{"compound": "SnGe4", "space_group": "I41/a, tetragonal", "system": "Ga dopant on a Sn site (Ga_Sn), 1 in 6", "method": "r2SCAN+SOC", "mean density of states in a window of roughly ±0.4 eV centred on EF [states/eV per atom]": 0.137}
{"compound": "La2Ni2Sn", "space_group": "P4/mbm", "system": "neutral La vacancy, 30-atom cell", "method": "PBEsol", "mean density of states in a window of roughly ±0.4 eV centred on EF [states/eV per atom]": 0.717}
{"compound": "A15 Nb3Te", "system": "B dopant on a Te site (B_Te), 1 in 8", "method": "PBEsol", "mean density of states in a window of roughly ±0.4 eV centred on EF [states/eV per atom]": 0.497}
{"compound": "Nb2In", "space_group": "I4/mmm", "method": "SG4", "mean density of states in a window of roughly ±0.4 eV centred on EF [states/eV per atom]": 0.891}
{"compound": "Ni2Ir", "space_group": "I4/mmm, tetragonal", "system": "Cu dopant on a Ni site (Cu_Ni), 1 in 18", "method": "optB86b-vdW", "mean density of states in a window of roughly ±0.4 eV centred on EF [states/eV per atom]": 1.646}
{"compound": "AlCoFe", "space_group": "P3m1, trigonal", "system": "neutral Fe monovacancy (V_Fe) (8-fold site), 36-atom cell", "method": "PBEsol", "mean density of states in a window of roughly ±0.4 eV centred on EF [states/eV per atom]": 0.788, "spin polarization near the Fermi level [%]": -12.93, "maximum local spin moment [Bohr magnetons]": 2.567}
{"compound": "MgNi2", "space_group": "Fd-3m", "system": "Mn substituting for Ni, 1 in 16", "method": "PBEsol", "mean density of states in a window of roughly ±0.4 eV centred on EF [states/eV per atom]": 0.868, "spin polarization near the Fermi level [%]": 1.71, "maximum local spin moment [Bohr magnetons]": 2.720}
{"compound": "fcc Fe", "space_group": "Fm-3m", "system": "Co substituting for Fe, 12.5% Co", "method": "OFR2", "mean density of states in a window of roughly ±0.4 eV centred on EF [states/eV per atom]": 1.132, "spin polarization near the Fermi level [%]": -56.72, "net spin magnetic moment per cell [Bohr magnetons]": 19.84, "maximum local spin moment [Bohr magnetons]": 2.614}
{"compound": "SnPd2Y", "space_group": "P63/mmc, hexagonal", "method": "PBEsol", "mean density of states in a window of roughly ±0.4 eV centred on EF [states/eV per atom]": 0.496}
{"compound": "Mo3B2", "space_group": "P4/mbm", "system": "Pd substituting for Mo (6-fold site), 1 in 18", "method": "HSE06", "mean density of states in a window of roughly ±0.4 eV centred on EF [states/eV per atom]": 0.372}
{"compound": "RuCr2", "space_group": "Fd-3m, cubic", "method": "HSE06", "mean density of states in a window of roughly ±0.4 eV centred on EF [states/eV per atom]": 0.631}
{"compound": "Cr3Si-type Nb3Si", "method": "r2SCAN", "mean density of states in a window of roughly ±0.4 eV centred on EF [states/eV per atom]": 1.047}